Computed values

OH-terminated α-cristobalite SiO2(101) with 4.9 single Si-OH groups per nm², band of the symmetric N-C stretch of CH3 bonded to N (2 modes per cell) at the reacting site after the step O-H* + Mo(NMe2)4 → O-Mo(NMe2)3* + HNMe2, cell area 1.6 nm²; r2SCAN+rVV10 (remark: the product may have lower forms); mean length of the stretching bonds: 1.462 Å; Cartesian force constant between the bond's two atoms (along the bond): 17.6 eV/Å²; share of the named motion in the band: 69 %